Calculated properties

compound, symmetry, case, theory, remark, result
Zn3BeSe4, P-43m, temperature: 100, r²SCAN, -, c-axis lattice thermal conductivity at 100 K from the Boltzmann transport equation with r2SCAN 61.48 W/(m K)
orthorhombic TcBe, Pmma, -, GGA-PBEsol, -, bulk modulus B 205 GPa
tetragonal Zn3CoS4, I-42m, temperature: 300, r²SCAN, without scattering by spins, "max. principal κL (300 K, BTE, r2SCAN) 36.25 W/(m K); r2SCAN-BTE orientationally averaged lattice thermal conductivity at room temperature in the isotopically pure limit 39.14 W/(m K); phononic thermal conductivity κph parallel to the crystallographic a axis at room temperature from the BTE at the r2SCAN level 36.25 W/(m K); b-axis κl at room temperature obtained by solving the BTE with the r²SCAN functional 36.25 W/(m K); c-axis lattice thermal conductivity at room temperature from the Boltzmann transport equation with r2SCAN 34.95 W/(m K)"
cubic tantalum(II) oxide (TaO), Pm-3m, -, r²SCAN, -, rigidity modulus 180 GPa; Young's modulus E 446 GPa
hexagonal ScHfInN, P6_3mc, -, GGA-PBEsol, -, D_calc 8.84 g/cc; density of states at the Fermi energy 0.22 per eV per atom
orthorhombic LiSrBi, Pnma, (101) surface, r2SCAN+rVV10, -, surface energy 0.73 J m-2
orthorhombic Lu2ZrO5, Cmcm, -, "r2SCAN, quasi-harmonic to first order", -, "mean linear thermal expansion coefficient at room temperature from r2SCAN 4.0 ppm/K; mean αL (r²SCAN, 300–1000 K) 5.1 ppm/K; average Grüneisen parameter at room temperature (r2SCAN) 0.86; constant-volume thermal pressure coefficient at room temperature from the r2SCAN functional 1.87 MPa/K; coefficient of thermal expansion αa in the a direction at room temperature calculated with r2SCAN 4.0 ppm/K; axial thermal expansivity along b at room temperature from r²SCAN 3.0 ppm/K"
tetragonal Ba2CuMoO6, I4/mmm, -, r2SCAN+U, -, theoretical electronic band gap 1.98 eV
Pr2Sc3S6, C2/m, -, r2SCAN+rVV10, 4f moments left out, total magnetic moment per atom 0.00 μB/atom
tetragonal Hg2CdZnS4, I-4, temperature: 300, r2SCAN+rVV10, -, c-axis lattice thermal conductivity at room temperature from the Boltzmann transport equation with r2SCAN 0.70 W/(m K)
tetragonal aluminium antimonate (AlSbO4), I4_1md, temperature: 300, Boltzmann equation in the hybrid HSE06, -, "κl,avg (HSE06, T = 300 K) 28.2 W/(m K); lattice thermal conductivity along the least conductive direction at room temperature (BTE, HSE06) 26.85 W/(m K); ratio of largest to smallest principal lattice thermal conductivity at room temperature from the phonon Boltzmann equation at the HSE06 level 1.15; average phonon broadening relative to mode frequency at room temperature from the BTE with the HSE06 hybrid functional 0.77 %; relative weight of the Wigner coherence term in κ_lat at room temperature (BTE with the HSE06 hybrid functional) 1.86 %"
Cu7Co6ScO14, R-3, -, r2SCAN+U, -, E_form -1.27 eV per atom